Relaxed structures from a DFT study of Cu on Si's site at the 90° Shockley partial in Si (Fd-3m)

They can include metastable forms and reference structures, such as a clean host or a free molecule. Learned potentials proposed many of the starting structures, and made any amorphous part.

The defect in the dipole's cell (CuSi575), relaxed in r2SCAN:
576
Lattice="18.8602 -18.9094 0.0129 21.0645 18.9094 -0.0214 0 0 15.3992" pbc="T T T"
Si 19.629 -16.15 0.016
Si 21.821 -15.348 0.018
Si 15.047 -13.025 0.011
Si 21.733 -12.988 0.013
Si 17.27 -12.218 0.013
Si 23.919 -12.156 0.011
Si 10.545 -9.878 0.016
Si 17.253 -9.849 0.011
Si 23.903 -9.811 0.008
Si 19.481 -9.057 0.009
Si 19.523 -6.694 0.01
Si 26.146 -6.678 0
Si 8.262 -5.885 0.01
Si 15.07 -5.902 0.005
Si 21.753 -5.899 0.006
Si 28.359 -5.901 0.021
Si 34.822 -3.661 0.002
Si 15.172 -3.535 0.004
Si 21.871 -3.539 0.006
Si 28.439 -3.549 0.031
Si 3.681 -2.756 0.019
Si 17.447 -2.76 0.004
Si 24.11 -2.743 -0.004
Si 17.746 -0.409 0.013
Si 1.076 0.395 0.027
Si 33.963 2.648 -0.004
Si 20.261 2.745 0.006
Si 7.336 2.792 0.001
Si 13.742 2.893 0.017
Si 22.508 3.541 0.005
Si 29.296 3.455 0.042
Si 36.178 3.514 -0.002
Si 15.951 3.603 0.007
Si 29.339 5.842 0.032
Si 16.013 5.939 0.009
Si 22.616 5.901 0.004
Si 31.592 6.628 0
Si 18.225 6.705 0.003
Si 24.859 6.679 0.007
Si 24.892 9.047 0.004
Si 11.641 9.068 -0.011
Si 18.25 9.051 0.006
Si 13.847 9.833 0.024
Si 20.457 9.845 -0.001
Si 27.127 9.832 0.015
Si 20.424 12.202 -0.003
Si 27.104 12.207 0.001
Si 16.029 12.922 -0.003
Si 22.633 12.994 -0.005
Si 22.536 15.354 -0.008
Si 18.109 16.131 -0.012
Si 30.636 -2.74 0.149
Si 3.342 -0.397 0.08
Si 7.628 0.428 0.072
Si 13.824 12.167 0.055
Si 13.35 0.61 0.263
Si 31.245 -0.472 0.674
Si 11.135 0.616 1.255
Si 33.38 -0.615 1.723
Si 11.723 -3.428 1.806
Si 10.574 2.867 1.76
Si 16.301 -16.155 1.933
Si 18.506 -15.353 1.94
Si 18.41 -12.994 1.935
Si 25.02 -12.955 1.922
Si 13.883 -12.267 1.935
Si 20.619 -12.201 1.934
Si 13.888 -9.873 1.928
Si 20.594 -9.842 1.931
Si 27.188 -9.811 1.906
Si 16.128 -9.069 1.938
Si 29.406 -9.085 1.925
Si 9.429 -9.046 1.942
Si 22.804 -9.04 1.933
Si 29.408 -6.763 1.93
Si 16.169 -6.691 1.94
Si 22.841 -6.687 1.931
Si 9.437 -6.64 1.93
Si 18.416 -5.91 1.935
Si 25.057 -5.901 1.924
Si 11.689 -5.828 1.869
Si 4.835 -3.532 1.948
Si 18.528 -3.545 1.939
Si 25.16 -3.548 1.925
Si 33.767 -2.907 1.942
Si 20.781 -2.753 1.927
Si 14.061 -2.705 1.908
Si 21.061 -0.4 1.911
Si 27.649 -0.415 1.885
Si 23.335 0.39 1.859
Si 37.686 0.393 1.899
Si 23.615 2.742 1.923
Si 4.069 2.762 1.933
Si 16.965 2.753 1.936
Si 32.71 3.362 1.921
Si 19.192 3.541 1.932
Si 25.901 3.494 1.922
Si 6.222 3.61 1.904
Si 12.709 3.73 1.921
Si 32.709 5.781 1.918
Si 19.297 5.896 1.929
Si 25.982 5.872 1.925
Si 12.731 6.038 1.93
Si 14.947 6.739 1.934
Si 21.52 6.694 1.928
Si 8.339 6.773 1.861
Si 28.261 9.038 1.942
Si 14.951 9.068 1.944
Si 21.556 9.055 1.927
Si 17.156 9.836 1.933
Si 23.78 9.846 1.926
Si 17.123 12.177 1.933
Si 23.757 12.212 1.923
Si 19.312 12.986 1.923
Si 25.98 13.011 1.926
Si 19.212 15.339 1.915
Si 21.399 16.143 1.915
Si 21.065 18.501 1.918
Si 31.596 -5.981 2.012
Si 27.377 -2.772 1.951
Si 7.06 -2.706 1.956
Si 14.531 -0.375 2.009
Si 4.475 0.415 2
Si 16.75 0.397 1.96
Si 30.359 2.647 2.019
Si 28.239 6.644 1.966
Si 31.577 -3.648 2.074
Si 6.789 -0.339 2.106
Si 29.847 0.333 2.343
Si 11.235 -0.343 3.463
Si 34.291 0.339 3.703
Si 9.465 3.685 3.695
Si 26.089 -9.064 3.838
Si 12.774 -9.037 3.846
Si 26.098 -6.734 3.849
Si 12.794 -6.636 3.824
Si 24.087 -2.755 3.845
Si 10.663 -2.65 3.754
Si 24.31 -0.399 3.822
Si 36.586 -0.416 3.799
Si 1.091 0.403 3.842
Si 26.53 0.372 3.772
Si 33.976 2.701 3.825
Si 13.682 2.782 3.827
Si 22.517 3.539 3.846
Si 36.2 3.527 3.834
Si 22.626 5.904 3.848
Si 9.446 6.011 3.764
Si 24.87 6.687 3.844
Si 24.909 9.064 3.846
Si 20.416 12.193 3.847
Si 27.146 12.259 3.848
Si 22.623 12.986 3.846
Si 22.52 15.344 3.84
Si 18.115 16.143 3.841
Si 19.634 -16.147 3.866
Si 21.823 -15.344 3.869
Si 15.056 -13.015 3.856
Si 21.726 -12.991 3.861
Si 17.28 -12.218 3.86
Si 23.92 -12.193 3.856
Si 10.546 -9.876 3.862
Si 17.259 -9.851 3.858
Si 23.889 -9.847 3.854
Si 19.485 -9.062 3.857
Si 19.525 -6.7 3.856
Si 28.314 -6.028 3.852
Si 15.057 -5.874 3.863
Si 21.749 -5.904 3.854
Si 8.325 -5.805 3.864
Si 28.34 -3.719 3.862
Si 34.827 -3.624 3.886
Si 15.133 -3.497 3.869
Si 21.86 -3.547 3.85
Si 8.313 -3.389 3.854
Si 3.657 -2.763 3.863
Si 17.428 -2.746 3.865
Si 3.326 -0.404 3.867
Si 17.729 -0.396 3.92
Si 13.433 0.423 3.902
Si 20.001 0.392 3.869
Si 20.269 2.745 3.855
Si 26.985 2.704 3.877
Si 7.29 2.895 3.856
Si 15.899 3.551 3.856
Si 29.348 5.827 3.916
Si 15.99 5.904 3.858
Si 31.603 6.628 3.851
Si 18.208 6.68 3.853
Si 11.64 6.776 3.851
Si 18.24 9.029 3.852
Si 11.637 9.097 3.857
Si 13.855 9.825 3.873
Si 20.447 9.835 3.851
Si 27.147 9.87 3.856
Si 13.84 12.15 3.9
Si 16.028 12.946 3.866
Si 30.474 -2.853 4.021
Si 29.32 3.43 3.971
Si 7.7 0.604 4.122
Si 29.902 -0.607 4.546
Si 9.905 0.607 5.123
Si 27.694 -0.605 5.535
Si 10.442 2.852 5.627
Si 11.714 -3.437 5.739
Si 33.426 -0.431 5.719
Si 37.708 0.396 5.716
Si 8.352 6.751 5.714
Si 21.107 18.511 5.749
Si 16.289 -16.157 5.788
Si 18.499 -15.359 5.793
Si 18.404 -12.999 5.789
Si 25.017 -12.942 5.796
Si 13.934 -12.212 5.783
Si 20.615 -12.209 5.788
Si 20.584 -9.852 5.786
Si 13.912 -9.835 5.77
Si 27.193 -9.824 5.759
Si 16.148 -9.052 5.781
Si 22.793 -9.059 5.779
Si 29.4 -9.06 5.793
Si 9.43 -9.05 5.789
Si 16.183 -6.684 5.778
Si 22.82 -6.711 5.781
Si 29.4 -6.737 5.8
Si 9.436 -6.648 5.785
Si 31.607 -5.996 5.839
Si 18.428 -5.908 5.781
Si 25.031 -5.939 5.775
Si 11.684 -5.835 5.763
Si 25.097 -3.603 5.778
Si 4.819 -3.545 5.78
Si 18.54 -3.548 5.779
Si 27.305 -2.89 5.768
Si 20.79 -2.753 5.778
Si 33.711 -2.796 5.781
Si 7.031 -2.707 5.771
Si 14.023 -2.699 5.818
Si 21.07 -0.402 5.789
Si 4.311 0.408 5.822
Si 16.595 0.403 5.847
Si 23.306 0.404 5.768
Si 16.951 2.747 5.784
Si 4.07 2.773 5.783
Si 23.598 2.755 5.779
Si 19.186 3.531 5.777
Si 25.869 3.531 5.777
Si 32.853 3.504 5.786
Si 6.229 3.63 5.8
Si 12.655 3.584 5.754
Si 12.7 5.93 5.762
Si 19.295 5.891 5.777
Si 25.969 5.898 5.778
Si 32.777 5.877 5.774
Si 14.913 6.696 5.782
Si 21.52 6.686 5.773
Si 28.222 6.675 5.805
Si 14.936 9.036 5.794
Si 21.556 9.048 5.773
Si 28.255 9.058 5.786
Si 17.148 9.807 5.777
Si 23.78 9.836 5.772
Si 17.127 12.148 5.773
Si 23.752 12.203 5.768
Si 19.311 12.984 5.771
Si 25.973 13 5.77
Si 19.222 15.342 5.766
Si 21.409 16.146 5.768
Si 31.582 -3.674 5.891
Si 6.522 -0.373 5.883
Si 14.271 -0.337 5.947
Si 30.627 2.684 5.882
Si 31.242 0.377 6.168
Si 9.812 -0.374 7.309
Si 26.765 0.342 7.538
Si 10.412 -2.682 7.596
Si 24.453 -0.403 7.64
Si 34.514 0.365 7.616
Si 9.461 3.677 7.587
Si 9.437 6.001 7.642
Si 19.628 -16.15 7.722
Si 21.82 -15.349 7.721
Si 15.061 -13.002 7.716
Si 21.73 -12.99 7.715
Si 17.283 -12.207 7.717
Si 23.917 -12.16 7.712
Si 10.548 -9.869 7.717
Si 17.258 -9.84 7.713
Si 23.897 -9.816 7.708
Si 12.783 -9.057 7.698
Si 19.485 -9.054 7.712
Si 26.106 -9.033 7.685
Si 12.816 -6.671 7.675
Si 19.522 -6.692 7.712
Si 26.132 -6.692 7.7
Si 8.262 -5.885 7.71
Si 15.073 -5.9 7.706
Si 21.751 -5.901 7.708
Si 28.346 -5.925 7.721
Si 28.394 -3.579 7.728
Si 34.817 -3.64 7.677
Si 8.188 -3.51 7.698
Si 15.174 -3.533 7.705
Si 21.862 -3.54 7.71
Si 3.682 -2.754 7.721
Si 17.449 -2.759 7.706
Si 24.097 -2.748 7.701
Si 17.748 -0.409 7.716
Si 36.723 -0.413 7.666
Si 1.078 0.396 7.738
Si 19.99 0.392 7.7
Si 20.258 2.744 7.705
Si 27.017 2.703 7.664
Si 34.003 2.7 7.719
Si 7.335 2.792 7.701
Si 13.741 2.893 7.716
Si 29.324 3.448 7.734
Si 22.504 3.541 7.703
Si 36.214 3.541 7.708
Si 15.95 3.603 7.707
Si 29.352 5.841 7.714
Si 16.013 5.94 7.708
Si 22.615 5.902 7.703
Si 31.605 6.639 7.7
Si 11.643 6.744 7.683
Si 18.226 6.701 7.702
Si 24.857 6.681 7.704
Si 18.251 9.046 7.703
Si 24.892 9.049 7.701
Si 11.642 9.068 7.691
Si 13.851 9.824 7.721
Si 20.457 9.845 7.699
Si 27.125 9.837 7.711
Si 20.425 12.203 7.696
Si 27.103 12.211 7.7
Si 16.028 12.934 7.685
Si 22.634 12.995 7.695
Si 22.539 15.355 7.694
Si 18.111 16.132 7.686
Si 3.344 -0.395 7.785
Si 7.627 0.429 7.771
Si 13.832 12.156 7.751
Si 30.609 -2.852 7.852
Si 13.351 0.61 7.963
Si 31.154 -0.605 8.34
Si 11.135 0.615 8.954
Si 33.342 -0.617 9.375
Si 11.723 -3.428 9.506
Si 10.574 2.867 9.459
Si 18.506 -15.353 9.648
Si 18.41 -12.994 9.641
Si 25.02 -12.955 9.623
Si 13.885 -12.265 9.641
Si 20.619 -12.201 9.638
Si 13.888 -9.871 9.631
Si 20.594 -9.842 9.634
Si 27.187 -9.812 9.607
Si 16.128 -9.068 9.64
Si 29.405 -9.086 9.627
Si 9.43 -9.046 9.644
Si 22.804 -9.04 9.635
Si 29.406 -6.765 9.634
Si 16.169 -6.691 9.642
Si 22.841 -6.687 9.633
Si 9.437 -6.641 9.631
Si 18.417 -5.91 9.639
Si 25.057 -5.901 9.625
Si 11.689 -5.828 9.57
Si 4.835 -3.532 9.649
Si 18.528 -3.544 9.643
Si 25.158 -3.548 9.628
Si 33.761 -2.908 9.618
Si 20.781 -2.752 9.634
Si 14.061 -2.704 9.609
Si 21.066 -0.4 9.622
Si 27.62 -0.415 9.571
Si 23.342 0.389 9.578
Si 37.686 0.392 9.63
Si 23.615 2.743 9.616
Si 4.07 2.763 9.635
Si 16.965 2.753 9.636
Si 32.716 3.371 9.638
Si 19.192 3.54 9.633
Si 25.9 3.497 9.609
Si 6.223 3.61 9.605
Si 12.709 3.729 9.621
Si 32.711 5.788 9.625
Si 19.297 5.896 9.629
Si 25.981 5.874 9.617
Si 12.731 6.037 9.63
Si 14.947 6.738 9.634
Si 21.52 6.694 9.627
Si 8.339 6.773 9.563
Si 28.261 9.038 9.632
Si 14.952 9.067 9.645
Si 21.556 9.055 9.626
Si 17.157 9.835 9.625
Si 23.78 9.846 9.625
Si 17.123 12.175 9.62
Si 23.757 12.212 9.623
Si 19.312 12.985 9.621
Si 25.981 13.011 9.626
Si 19.212 15.337 9.614
Si 21.398 16.143 9.616
Si 21.067 18.501 9.632
Si 16.301 -16.157 9.652
Si 31.603 -6.013 9.713
Si 27.375 -2.771 9.655
Si 7.061 -2.706 9.656
Si 14.532 -0.375 9.71
Si 4.478 0.415 9.702
Si 16.751 0.398 9.662
Si 30.359 2.671 9.719
Si 28.239 6.643 9.65
Si 31.589 -3.691 9.782
Si 6.791 -0.339 9.807
Si 29.811 0.363 9.959
Si 11.234 -0.343 11.163
Si 34.184 0.276 11.441
Si 9.466 3.684 11.395
Si 12.77 -9.042 11.548
Si 26.099 -9.048 11.539
Si 26.118 -6.713 11.55
Si 12.793 -6.64 11.526
Si 10.662 -2.651 11.454
Si 24.348 -0.399 11.537
Si 36.53 -0.43 11.5
Si 1.097 0.403 11.548
Si 26.584 0.371 11.501
Si 13.683 2.782 11.527
Si 22.521 3.538 11.544
Si 36.165 3.501 11.543
Si 22.627 5.903 11.547
Si 9.446 6.01 11.464
Si 24.872 6.685 11.543
Si 18.239 9.032 11.55
Si 24.909 9.062 11.545
Si 20.415 12.191 11.547
Si 27.147 12.255 11.546
Si 22.623 12.984 11.546
Si 22.519 15.342 11.541
Si 18.11 16.139 11.539
Si 19.637 -16.147 11.57
Si 21.826 -15.341 11.57
Si 15.04 -13.037 11.562
Si 21.73 -12.987 11.562
Si 17.266 -12.229 11.564
Si 23.925 -12.186 11.557
Si 10.543 -9.883 11.565
Si 17.254 -9.86 11.56
Si 23.897 -9.837 11.555
Si 19.481 -9.066 11.559
Si 19.525 -6.703 11.558
Si 28.335 -5.991 11.554
Si 15.054 -5.877 11.564
Si 21.752 -5.902 11.557
Si 8.324 -5.806 11.564
Si 28.392 -3.67 11.563
Si 34.83 -3.644 11.562
Si 15.132 -3.498 11.57
Si 21.867 -3.546 11.555
Si 8.313 -3.39 11.554
Si 3.657 -2.765 11.564
Si 24.098 -2.751 11.551
Si 17.426 -2.747 11.567
Si 3.33 -0.405 11.57
Si 17.729 -0.396 11.623
Si 13.432 0.424 11.602
Si 20.002 0.392 11.575
Si 20.272 2.745 11.555
Si 26.976 2.716 11.564
Si 33.935 2.652 11.552
Si 7.291 2.894 11.557
Si 15.9 3.552 11.557
Si 29.335 5.834 11.601
Si 15.99 5.904 11.559
Si 31.592 6.619 11.557
Si 18.208 6.682 11.552
Si 11.64 6.775 11.552
Si 11.636 9.095 11.558
Si 13.855 9.82 11.578
Si 20.447 9.834 11.551
Si 27.148 9.863 11.553
Si 13.839 12.143 11.611
Si 16.028 12.932 11.553
Si 30.535 -2.79 11.702
Si 29.287 3.446 11.672
Si 7.702 0.604 11.823
Si 30.137 -0.468 12.158
Si 9.906 0.607 12.823
Si 27.859 -0.557 13.236
Si 10.443 2.852 13.328
Si 11.713 -3.438 13.439
Si 33.254 -0.583 13.428
Si 37.686 0.383 13.403
Si 8.353 6.753 13.414
Si 21.093 18.507 13.442
Si 16.279 -16.168 13.487
Si 18.49 -15.364 13.491
Si 18.402 -13.003 13.489
Si 25.019 -12.941 13.495
Si 13.895 -12.253 13.484
Si 20.614 -12.208 13.488
Si 13.895 -9.864 13.471
Si 20.589 -9.848 13.485
Si 27.194 -9.822 13.459
Si 9.427 -9.053 13.49
Si 16.133 -9.069 13.481
Si 29.398 -9.057 13.491
Si 22.8 -9.049 13.479
Si 9.435 -6.651 13.485
Si 16.176 -6.696 13.478
Si 22.836 -6.698 13.481
Si 29.4 -6.734 13.501
Si 31.598 -5.983 13.543
Si 18.423 -5.914 13.48
Si 25.051 -5.915 13.475
Si 11.682 -5.836 13.463
Si 18.538 -3.552 13.479
Si 25.144 -3.572 13.477
Si 4.819 -3.549 13.48
Si 33.742 -2.868 13.48
Si 20.791 -2.754 13.479
Si 27.362 -2.835 13.47
Si 7.03 -2.708 13.47
Si 14.021 -2.699 13.518
Si 21.08 -0.403 13.49
Si 4.315 0.408 13.522
Si 16.592 0.404 13.546
Si 23.323 0.4 13.473
Si 16.953 2.747 13.484
Si 4.073 2.774 13.482
Si 23.6 2.753 13.479
Si 32.739 3.396 13.491
Si 19.188 3.534 13.476
Si 25.869 3.529 13.479
Si 6.231 3.632 13.5
Si 12.656 3.584 13.454
Si 32.732 5.805 13.477
Si 12.7 5.93 13.462
Si 19.295 5.894 13.477
Si 25.967 5.896 13.478
Si 14.913 6.696 13.484
Si 21.522 6.685 13.473
Si 28.221 6.67 13.508
Si 14.935 9.036 13.499
Si 21.556 9.047 13.473
Si 28.253 9.053 13.486
Si 17.146 9.809 13.476
Si 23.781 9.834 13.472
Si 17.124 12.149 13.473
Si 23.752 12.2 13.468
Si 19.309 12.981 13.47
Si 25.973 12.995 13.47
Si 19.215 15.338 13.465
Si 21.403 16.144 13.466
Si 31.577 -3.658 13.597
Si 6.525 -0.374 13.583
Si 14.268 -0.337 13.647
Si 30.451 2.559 13.579
Cu 31.23 0.422 13.93
Si 9.813 -0.374 15.009
Si 26.822 0.343 15.232
Si 10.411 -2.682 15.296
Si 24.489 -0.401 15.337
Si 36.686 -0.42 15.343
Si 34.444 0.306 15.267
Si 9.461 3.678 15.287
Si 9.438 6.001 15.341
Si 12.778 -9.063 15.396
Si 26.111 -9.023 15.384
Si 12.814 -6.675 15.373
Si 8.187 -3.511 15.398
Si 19.986 0.393 15.393
Si 27.008 2.709 15.378
Si 11.643 6.744 15.381
